Calculated properties

An O atom (bonded to 1 In and 2 Ga at 1.88 to 2.30 Å) in amorphous In-Ga-Zn oxide (In:Ga:Zn = 4:1:1) (defect-free, quenched sample 1) was studied in r2SCAN with semicore states (remark: such values missed their lab check; a learned potential made the glass), where its C_Q(¹⁷O) equals 4.00 MHz.
An O atom (bonded to 3 In and 1 Ga; 3.10 Å from the defect) at an O vacancy holding two H (charge 0; as two H on metals; the missing O was bonded to 2 In and 1 Zn; nearest metals In at 2.0 Å, In at 2.1 Å, Zn at 2.2 Å, Ga at 2.9 Å and Zn at 3.3 Å) in a-InGaZnO4 (cooling rate 3 K/ps) was studied in HSE06 on r2SCAN geometries (remark: such values missed their lab check; a learned potential made the glass), where its C_Q(¹⁷O) equals 1.89 MHz.
An O atom (bonded to 2 Ga and 1 Zn at 1.82 to 1.92 Å) in amorphous indium gallium zinc oxide with an atomic ratio of In:Ga:Zn = 1:1:2 (defect-free, melt-quenched sample 2) was studied in HSE06 on r2SCAN geometries (remark: such values missed their lab check; a learned potential made the glass), where its C_Q(¹⁷O) equals 5.59 MHz.
An O atom (bonded to 3 In at 2.10 to 2.15 Å) in amorphous indium gallium zinc oxide with an atomic ratio of In:Ga:Zn = 5:1:3 (defect-free, melt-quenched sample 1) was studied in r2SCAN with semicore states (remark: such values missed their lab check; a learned potential made the glass), where its C_Q(¹⁷O) equals 3.69 MHz.
Within HSE06 on r2SCAN geometries, an O atom (bonded to 3 Ga; 3.67 Å from the defect) at an O vacancy holding one H (charge +1; as H on metal; the missing O was bonded to 3 Ga; nearest metals Ga at 2.0 Å, Ga at 2.4 Å, Ga at 2.5 Å, Ga at 3.1 Å and Zn at 3.5 Å) in a-GaZnO (Ga:Zn = 5:1) (remark: such values missed their lab check; a learned potential made the glass) is found to have a C_Q(¹⁷O) of 5.13 MHz.
Within r2SCAN, an O atom (bonded to 3 In and 1 Ga at 1.88 to 2.48 Å) in amorphous indium gallium zinc oxide with an atomic ratio of In:Ga:Zn = 2:2:1 (defect-free, melt-quenched sample 3) (remark: such values missed their lab check; a learned potential made the glass) is found to have a C_Q(¹⁷O) of 3.07 MHz and a quadrupole asymmetry parameter η of 0.83.
Within r2SCAN, an O atom (neighbours Ga at 1.84 Å (which has 4 O), Zn at 2.19 Å (4 O), In at 2.26 Å (5 O), In at 2.35 Å (5 O); 2.91 Å from the defect) at an O vacancy (charge 0; the missing O was bonded to 2 In, 1 Ga and 1 Zn; nearest metals Ga at 1.7 Å, In at 2.0 Å, In at 2.2 Å, Zn at 2.2 Å and Zn at 3.1 Å) in amorphous In-Ga-Zn oxide (In:Ga:Zn = 2:1:1) (remark: such values missed their lab check; a learned potential made the glass; it may ionize in a larger cell) is found to have a C_Q(¹⁷O) of 3.84 MHz and a quadrupole asymmetry parameter η of 0.77.
An O atom (bonded to 2 In and 2 Ga; 2.61 Å from the defect) at interstitial H (charge -1; as H on metal; nearest metals Ga at 1.8 Å, In at 1.9 Å, In at 2.7 Å, Ga at 2.9 Å and Ga at 3.4 Å) in a-InGaO (In:Ga = 1:2) was studied in r2SCAN (remark: such values missed their lab check; a learned potential made the glass; usually not the lowest form at this charge), where its C_Q(¹⁷O) equals -2.09 MHz and its quadrupole asymmetry parameter η equals 0.63.
Within r2SCAN with semicore states, an O atom (bonded to 2 Ga and 1 Zn at 1.86 to 2.04 Å) in a-GaZnO (Ga:Zn = 2:1) (defect-free, melt-quenched sample 1) (remark: such values missed their lab check; a learned potential made the glass) is found to have a C_Q(¹⁷O) of 4.11 MHz.
An O atom (bonded to 1 In and 1 Ga; 3.06 Å from the defect) at interstitial H (charge -1; as H on metal; nearest metals In at 1.8 Å, Zn at 1.8 Å, Ga at 2.8 Å, In at 2.9 Å and Zn at 3.0 Å) in amorphous In-Ga-Zn oxide (In:Ga:Zn = 4:2:3) was studied in HSE06 on r2SCAN geometries (remark: such values missed their lab check; a learned potential made the glass; usually not the lowest form at this charge), where its C_Q(¹⁷O) equals 5.06 MHz.
Within r2SCAN with semicore states, an O atom (bonded to 1 Ga and 3 Zn at 1.84 to 2.12 Å) in amorphous Ga-Zn oxide (Ga:Zn = 1:1) (defect-free, quenched sample 2) (remark: such values missed their lab check; a learned potential made the glass) is found to have a C_Q(¹⁷O) of -3.81 MHz.
Within LAK on r2SCAN geometries, an O atom (bonded to 2 In and 1 Ga; 3.86 Å from the defect) at interstitial H (charge -1; as a hydroxyl; nearest metals Ga at 2.3 Å, In at 2.5 Å, In at 2.7 Å, In at 2.7 Å and In at 2.9 Å) in a-InGaO (In:Ga = 1:1) (remark: such values missed their lab check; a learned potential made the glass; metals trap two of the electrons, and in HSE06 such forms are almost never as stable as charge +1) is found to have a C_Q(¹⁷O) of 4.78 MHz.
Within HSE06 on r2SCAN geometries, an O atom (bonded to 3 In at 2.10 to 2.14 Å) (the lower in coupling of 2 such) in amorphous In-Ga-Zn oxide (In:Ga:Zn = 3:1:1) (defect-free, quenched sample 3) (remark: such values missed their lab check; a learned potential made the glass) is found to have a C_Q(¹⁷O) of 4.42 MHz.
Within LAK on r2SCAN geometries, an O atom (bonded to 4 In; 3.58 Å from the defect) at interstitial H (charge -1; as a hydroxyl; nearest metals Ga at 2.4 Å, Ga at 2.5 Å, In at 2.7 Å, Ga at 2.8 Å and In at 3.0 Å) in a-InGaO (In:Ga = 3:1) (remark: such values missed their lab check; a learned potential made the glass; it may ionize in a larger cell; metals trap two of the electrons, and in HSE06 such forms are almost never as stable as charge +1; includes a lasting rearrangement of the glass; the sign means little, as η is near 1) is found to have a C_Q(¹⁷O) of -2.14 MHz.
An O atom (bonded to 3 Zn; 3.28 Å from the defect) at an O vacancy holding two H (charge 0; as two H on metals; the missing O was bonded to 1 In, 1 Ga and 2 Zn; nearest metals Ga at 1.9 Å, Zn at 2.1 Å, Zn at 2.1 Å, In at 2.4 Å and Zn at 3.3 Å) in amorphous indium gallium zinc oxide with an atomic ratio of In:Ga:Zn = 2:1:3 was studied in HSE06 on r2SCAN geometries (remark: such values missed their lab check; a learned potential made the glass), where its C_Q(¹⁷O) equals -2.05 MHz.
An O atom (bonded to 2 In and 1 Ga; 2.86 Å from the defect) at an O vacancy (charge +2; the missing O was bonded to 1 In, 1 Ga and 1 Zn; nearest metals Zn at 2.1 Å, Ga at 2.7 Å, In at 2.9 Å, Zn at 3.4 Å and Ga at 3.5 Å) in amorphous indium gallium zinc oxide with an atomic ratio of In:Ga:Zn = 1:2:1 was studied in r2SCAN (remark: such values missed their lab check; a learned potential made the glass; includes a lasting rearrangement of the glass), where its C_Q(¹⁷O) equals 5.31 MHz and its quadrupole asymmetry parameter η equals 0.39.
Within HSE06 on r2SCAN geometries, an O atom (neighbours In at 2.06 Å (which has 5 O), In at 2.14 Å (5 O), In at 2.19 Å (6 O); 3.16 Å from the defect) at an O vacancy (charge 0; the missing O was bonded to 3 In and 1 Zn; nearest metals In at 2.0 Å, In at 2.4 Å, Zn at 2.6 Å, In at 2.8 Å and Zn at 3.4 Å) in a-InZnO (In:Zn = 1:1) (remark: such values missed their lab check; a learned potential made the glass) is found to have a C_Q(¹⁷O) of 3.08 MHz and a quadrupole asymmetry parameter η of 0.32.
Within LAK on r2SCAN geometries, an O atom (bonded to 4 Zn; 3.75 Å from the defect) at interstitial H (charge +1; as a hydroxyl; nearest metals Zn at 2.5 Å, In at 2.6 Å, In at 2.7 Å, In at 3.1 Å and Ga at 3.2 Å) in amorphous In-Ga-Zn oxide (In:Ga:Zn = 5:1:6) (remark: such values missed their lab check; a learned potential made the glass) is found to have a C_Q(¹⁷O) of -2.82 MHz.
An O atom (bonded to 2 In and 2 Zn at 1.96 to 2.20 Å) in a-InZnO (In:Zn = 1:2) (defect-free, melt-quenched sample 2) was studied in HSE06 on r2SCAN geometries (remark: such values missed their lab check; a learned potential made the glass), where its C_Q(¹⁷O) equals 1.87 MHz.
Within LAK on r2SCAN geometries, an O atom (bonded to 2 Ga and 1 Zn at 1.79 to 2.24 Å) in amorphous indium gallium zinc oxide with an atomic ratio of In:Ga:Zn = 1:3:2 (defect-free, melt-quenched sample 3) (remark: such values missed their lab check; a learned potential made the glass; the sign means little, as η is near 1) is found to have a C_Q(¹⁷O) of -5.19 MHz.
An O atom (neighbours Ga at 1.82 Å (which has 4 O), Ga at 1.91 Å (5 O), Ga at 1.93 Å (5 O); 2.64 Å from the defect) at an O vacancy (charge +2; the missing O was bonded to 3 Ga; nearest metals Ga at 2.6 Å, Ga at 2.8 Å, Ga at 2.8 Å, Ga at 3.0 Å and Ga at 3.2 Å) in glassy Ga2O3 was studied in HSE06 on r2SCAN geometries (remark: such values missed their lab check; a learned potential made the glass), where its C_Q(¹⁷O) equals 5.00 MHz and its quadrupole asymmetry parameter η equals 0.15.
Within HSE06 on r2SCAN geometries, an O atom (bonded to 2 In and 1 Ga; 3.23 Å from the defect) at interstitial H (charge +1; as a hydroxyl; nearest metals Ga at 2.5 Å, Zn at 2.5 Å, In at 3.0 Å, Ga at 3.4 Å and In at 3.4 Å) in amorphous indium gallium zinc oxide with an atomic ratio of In:Ga:Zn = 1:4:1 (remark: such values missed their lab check; a learned potential made the glass) is found to have a C_Q(¹⁷O) of 6.57 MHz.
An O atom (bonded to 1 In, 1 Ga and 1 Zn at 1.88 to 2.06 Å) in amorphous indium gallium zinc oxide with an atomic ratio of In:Ga:Zn = 1:1:4 (defect-free, melt-quenched sample 1) was studied in HSE06 on r2SCAN geometries (remark: such values missed their lab check; a learned potential made the glass), where its C_Q(¹⁷O) equals 5.25 MHz.
An O atom (bonded to 4 In; 2.94 Å from the defect) at an O vacancy (charge 0; the missing O was bonded to 4 In; nearest metals In at 1.9 Å, In at 2.1 Å, In at 2.3 Å, In at 2.3 Å and In at 3.4 Å) in amorphous indium gallium zinc oxide with an atomic ratio of In:Ga:Zn = 10:1:1 was studied in LAK on r2SCAN geometries (remark: such values missed their lab check; a learned potential made the glass), where its C_Q(¹⁷O) equals 2.45 MHz.